DFT results

amorphous InGaZnO4 bearing 6.9 OH groups per square nanometer, surface In atom (bonded to 4 O, and to C of the adsorbate; 1.4 Å below the adsorbate-free surface's top heavy atom) beside reacted CO (turned into CHO2 (with OH from the slab, on In and Zn)), adsorbate coverage of 0.86 per nm²; HSE06 ΔSCF on r2SCAN+rVV10 geometries (remark: its lab check passed, but had no case like this; one small patch, and a learned potential made the glass; the surface is metastable, as it has a lower form; its calibration, in a metal, may not carry over; other products may be lower); In 3d5/2 binding energy (referenced to the vacuum level of the adsorbate-free surface, calibrated to one measured line) 449.73 eV
pristine bixbyite-type In2O3(111), surface In atom (bonded to 6 O; 1.1 Å below the surface's top heavy atom; one of 3 alike); HSE06 ΔSCF on r2SCAN+rVV10 geometries (remark: its calibration, in a metal, may not carry over); In 3d5/2 CEBE (vs. vacuum, calibrated to one measured line) 449.18 eV
gaseous tris(N,N'-diisopropylformamidinato)indium (In(iPr-fmd)3), In atom (bonded to 6 N), isolated molecule; HSE06 ΔSCF on r2SCAN+rVV10 geometries (remark: its lab check passed, but lacked some of these elements; its calibration, in a metal, may not carry over); In 3d5/2 CEBE (vs. vacuum, calibrated to one measured line) 449.24 eV
dimerized Si(100) (2×1) with a monolayer of Cl, one on each dimer atom, In atom (in C2H6In; bonded to 2 C, and to Cl of the surface) of reacted InMe3 (split into C2H6ClIn (with Cl from the slab, with no bond to the surface) and CH3 (on Si)), adsorbate coverage of 0.85 per nm²; HSE06 ΔSCF on r2SCAN+rVV10 geometries (remark: its lab check passed, but had no case like this; its calibration, in a metal, may not carry over; other products may be lower); In 3d5/2 binding energy (referenced to the vacuum level of the adsorbate-free surface, calibrated to one measured line) 450.44 eV